According to HSE, tungsten incorporated on the hafnium sublattice in hafnium oxide in Pca21 (charge 0, spin 1, about C1 symmetry, nucleus: W with 7 O at 2.04 to 2.25 Å, part of the defect and with the most spin) (remark: transition-metal guests' couplings missed their lab check; much of the isotropic part may be the PAW potential's error; the PAW potential made test molecules' isotropic parts too large; the electron may be partly the host's own; the orbital term is left out, and may be large; the isotropic part lacks core polarization; in a test radical the isotropic part was over 25% off the all-electron value) has a ¹⁸³W A-tensor principal component with the smallest absolute value of -166 MHz, a ¹⁸³W A-tensor principal component with the second-largest absolute value of -191 MHz and a ¹⁸³W hyperfine coupling Azz (principal component with the largest absolute value) of -195 MHz.
According to transition-state theory on rev-vdW-DF2//r2SCAN+rVV10, the ligand transfer F* + SiCl3(CH3) → Cl* + SiFCl2(CH3), which hands Cl to a top Mg atom (originally bonded to 5 F) on MgF2(110) surface (1.58 nm² cell) (remark: r2SCAN+rVV10 missed its lab check on barriers) has a log10 of the pseudo-first-order rate constant in s⁻¹ per free site, from the gas at 1 Torr and 150 °C of -0.8, a log10 of the pseudo-first-order rate constant in s⁻¹ per free site, from the gas at 1 Torr and 250 °C of -0.6, a log10 of the pseudo-first-order rate constant in s⁻¹ per free site, from the gas at 1 Torr and 350 °C of -0.4, a log10 of the rate constant (s⁻¹) from the adsorbed state at 150 °C of 2.4, a log10 of the rate constant (s⁻¹) from the adsorbed state at 250 °C of 4.2 and a log10 of the rate constant (s⁻¹) from the adsorbed state at 350 °C of 5.4.